First-principles data

Crystal	Symmetry	Case	Theory	Result
tetragonal La-Sc compound La<sub>4</sub>Sc	#139	-	r2SCAN	lattice constant a 3.720 Å; lattice constant c 24.86 Å; density 5.798 g/cm³; mean distance to the nearest neighbour 3.553 Å; shortest distance between two atoms 3.472 Å
tetragonal Mg-Ga-Sn compound Mg<sub>9</sub>GaSn<sub>2</sub>	#123	Al at the Sn position, substituted fraction x = 1/8	r2SCAN	lattice constant a 4.396 Å; lattice constant c 13.24 Å; mean distance from the doped site to its 12 nearest neighbours 3.093 Å; change in volume per atom -0.493 %